Simulation summary

With rev-vdW-DF2, we obtain for Ir(CH$_2$CCH$_2$)* → Ir* + CH$_2$CCH$_2$* on the Ir(211) surface a Ir-C distance in the transition state (breaking bond) of 2.74 Å, a magnitude of the transition state's imaginary frequency (rigid slab) of 243 cm-1, a net Bader charge on the adsorbate in the transition state of -0.20 e and a zero-point correction to the forward barrier of 0.00 eV.